CuGePTe (R3m)
functional: r²SCAN
density: 5.295 g/cm³
mean distance to the nearest neighbour: 2.345 Å
lattice constant a: 4.014 Å
lattice constant c: 19.88 Å
mean distance from the P site to its 4 nearest neighbours: 2.408 Å

Al4In2AsSb5 (P3m1)
functional: HSE
calculated band gap: 0.46 eV